Simulation summary

PET-OMat-S (machine-learned potential) run on MnFeAl2 [Fm-3m], neutral Fe-on-Al antisite, 32-atom cell, from the pure elements finished: E_f = 0.63 eV
r²SCAN+rVV10 run on Co2FeNi4 [No. 160], substitutional lithium on the nickel site (next to 3 Co and 9 Ni), x_Li = 25% finished: DOS within ~0.4 eV of EF = 0.806 states/eV per atom, DOS spin polarization near EF = -66.02 %, total spin moment per cell = 8.505 μ_B, maximum spin magnetic moment on a single atom = 2.894 μ_B
DFT (PBEsol) run on YAl [Pm-3m], (110) surface, 10.1 Å film finished: E_surf = 1.22 J m-2
HISS run on CuFePd2(100) surface [No. 139], 5.8-Å-thick slab (remark: doubtful) finished: WF = 4.38 eV
PET-OMAD-S (machine-learned potential) run on CoCuIrSi [No. 216], substitutional palladium on the copper site, 1-in-8 replacement finished: substitution energy E_sub = 0.75 eV
HSEsol run on Mo3Ru [No. 223], neutral molybdenum vacancy, supercell size: 32 atoms finished: DOS within ~0.4 eV of EF = 0.806 states/eV per atom
DFT (PBEsol) run on Nb5Te [No. 65] finished: lowest Γ-point phonon frequency excluding acoustic modes (imaginary reported as negative) = 64.76 cm^-1
DFT (r2SCAN) run on N3Nb2Ta [No. 164], substitutional carbon on the nitrogen site (site 4 of 4), 1-in-24 replacement finished: substitution energy E_sub = 1.21 eV
PET-MAD-S 1.6 (machine-learned potential) run on Ag2S2SeSn [No. 36] finished: lowest Γ-point phonon frequency excluding acoustic modes (imaginary reported as negative) = 17.90 cm^-1
HISS run on MgCoZn11 [P-1], Sn substituting for Zn (next to 1 Co, 2 Mg and 9 Zn), 1 in 22 finished: DOS within ~0.4 eV of EF = 0.239 states/eV per atom
MS0 run on B4Ir4La(001) surface [No. 86], 7.9-Å-thick slab (remark: doubtful: it includes the strain energy of another functional's geometry) finished: E_surf = 2.20 J m-2
DFT (PBEsol) run on stannous telluride [No. 164], neutral tin vacancy, 36-atom supercell, Te-rich conditions finished: E_f = -0.47 eV
DFT (PBEsol) run on Mg7Sb [P-6m2], neutral Mg-on-Sb antisite, 48-atom cell, Mg-rich (remark: doubtful) finished: E_f = 0.08 eV
MACE-MPA-0 (machine-learned potential) run on Mo3V5(110) surface [No. 123], 10.7-Å-thick slab finished: E_surf = 2.67 J m-2
GAM run on LiNaTe(010) surface [No. 62], 4.6-Å-thick slab finished: E_surf = 0.29 J m-2
r²SCAN+D3(BJ) run on BaGaO5Ta(110) surface [No. 15], 10.7-Å-thick slab finished: IP = 5.55 eV
DFT (PBEsol) run on FePd6W [No. 123], neutral tungsten vacancy, 32-atom cell, μi = μi(pure element) finished: E_f = 0.00 eV
DFT (PBEsol) run on Mo4Zr, slab cut parallel to the (100) plane, slab thickness ca. 7 Å, Miller indices {210} in the underlying cubic lattice, W substitution at the outermost Mo positions finished: WF = 4.54 eV
mBEEF run on ZrPdAl5 [P4/mmm], Zn substituting for Al (11-fold site), 1 in 20 finished: DOS within ~0.4 eV of EF = 0.350 states/eV per atom
HISS run on AlCo3Mn2(100) surface [No. 65], 7.9-Å-thick slab finished: calculated band-gap energy = 0.00 eV
rev-vdW-DF2 run on LaMgPd [No. 189] finished: DOS within ~0.2 eV of EF = 0.678 states/eV per atom
DFT (r2SCAN) run on SiTaV(001) surface [No. 62], 11.8-Å-thick slab finished: WF = 4.39 eV
HISS run on Ir9PdW2 [No. 123], neutral palladium vacancy, supercell size: 48 atoms finished: DOS within ~0.4 eV of EF = 0.404 states/eV per atom
DFT (PBEsol) run on La2Rh3Zn [P63/mmc], (10-10) surface, 4.8 Å film finished: E_surf = 1.42 J m-2
DFT (r2SCAN) run on Se4SnTl2Zn [No. 121] finished: ΔEf = -0.57 eV per atom
SevenNet-0+D3(BJ) (machine-learned potential) run on CuScSeSrTe2 [No. 63], neutral scandium antisite on the strontium site, 36-atom cell, μi = μi(pure element) finished: E_f = 1.47 eV
rev-vdW-DF2 run on NbTeI3 [P2/c] finished: calculated band-gap energy = 0.39 eV
DFT (PBEsol) run on CsCuNa2S2 [No. 107], neutral copper vacancy, supercell size: 30 atoms finished: calculated width of the largest electronic gap close to EF = 2.154 eV, calculated HOMO-LUMO energy gap ΔEHL = 0.000 eV
DFT (r2SCAN) run on AlFe3Ga [No. 166], substitutional cadmium on the aluminum site, x_Cd = 16.7% finished: DOS within ~0.4 eV of EF = 0.583 states/eV per atom, DOS spin polarization near EF = -43.46 %, total spin moment per cell = 38.08 μ_B, maximum spin magnetic moment on a single atom = 2.325 μ_B
EV93 run on Ba2PdAg3Bi4 [P-4m2], Mg substituting for Ag (4-fold site), 8.33% Mg (remark: doubtful) finished: DOS within ~0.4 eV of EF = 0.426 states/eV per atom
BEEF-vdW run on SrNiSi2 [R3m] finished: DOS within ~0.4 eV of EF = 0.355 states/eV per atom
hybrid DFT (HSE06) run on Au3In4Sb2 [No. 156], substitutional zinc on the gold site (next to 7 In and 1 Sb), 1-in-12 replacement (remark: doubtful) finished: substitution energy E_sub = 0.83 eV